Computed values

r2SCAN+U predicts that hexagonal FeInO₃ has a lattice vibrational free energy at 50 K of 64 meV per atom, a lattice vibrational free energy at 100 K of 63 meV per atom, a lattice vibrational free energy at 200 K of 55 meV per atom, a lattice vibrational free energy at 298 K of 39 meV per atom, a lattice vibrational free energy at 600 K of -46 meV per atom and a lattice vibrational free energy at 1000 K of -215 meV per atom.